Computed values

Task: estimate the DFT-r2SCAN result for an orthorhombic Nb-Mo compound NbMo₅(041) slab (Cmmm, No. 65).
Answer: γ_surf 3.26 J/m^2

Task: estimate the r2SCAN+rVV10 result for a triclinic ordered TeBrCl(011) slab (P1, No. 1).
Answer: γ_surf 0.16 J/m^2

Task: estimate the DFT-r2SCAN result for the (11-20) surface of Co6Si2B (P-62m).
Answer: γ_surf 2.33 J/m^2

Q: What does DFT-r2SCAN give for a cubic calcium beryllium oxide Ca₁₂Be₁₇O₂₉(110) slab (F4̄3m, No. 216)?
A: The γ_surf is 1.56 J/m^2.